When 2H-tin(IV) sulfide (P-3m1) is calculated with r2SCAN+rVV10, the calculated band gap is 1.33 eV. In experiments on SnS2 (P-3m1), the band gap is 2.1 eV (berndtite).